Computed values

Al₂B₂N₃Sb (Amm2) | GGA-PBEsol | longest distance from B to its first shell of neighbours 1.460 Å
Al3B5N8 (Cm), -2% uniaxial strain along [100] | r²SCAN | longest distance from B to its first shell of neighbours 1.696 Å | mean transverse strain 0.426 %